First-principles data

Crystal & Space group & System & Method & Remark & Result \\
\hline
orthorhombic KIn$_2$F$_7$ & Cmmm & - & r²SCAN & doubtful & hole mass (harmonic mean over directions) 4.449 m_e \\
Ti2NiP & P21/m & (100) surface, 9.1 Å film & PBEsol & - & surface energy 2.46 J/m2 \\